* AgBa8N2 (space group C2/m, No. 12): r2SCAN+rVV10 ħω_p 1.30 eV, RMS Fermi velocity 2.37 ×10⁵ m/s, product of resistivity and mean free path 76.4 ×10⁻¹⁶ Ω m², lowest Drude plasma frequency 1.11 eV, maximum Drude plasma frequency 1.59 eV, resistivity × MFP along the best axis 55.4 ×10⁻¹⁶ Ω m²
* C3Ga3Ta2Zr4 (space group C2/c, No. 15): DFT-r2SCAN calculated bandgap 0.00 eV
* BiBr6Li2Na (space group R3, No. 146): DFT-HSE06 calculated direct band gap 4.37 eV, calculated band gap in the presence of spin-orbit coupling 3.10 eV, calculated smallest direct gap including spin–orbit coupling (SOC) 3.12 eV
* Cs9O3Tl4 (space group I23, No. 197): DFT-HSE06 calculated spin-resolved band gap (one channel) 0.62 eV